Computed values

- MnPtTeSe [Pma2], 2 + 2 superlattice: GGA-PBEsol density of states within about 0.4 eV of the Fermi level 0.680 states/eV per atom, spin polarisation near the Fermi level -14.33 %, largest spin moment on one atom 3.277 μB
- tungsten disulfide (WS2), two-dimensional (2D) nanosheet, bilayer, one layer rotated by 180°, S directly above S: optB88-vdW electron affinity 4.1 eV
- GaAlAsP [P-4m2, #115], superlattice period 2 + 2: GGA-PBEsol volume 22 Å³ per atom
- MnCoRu2O6 [R3, #146], superlattice period 1 + 1: GGA-PBE (remark: not the ground state; doubtful) net magnetic moment 0.4 μB per atom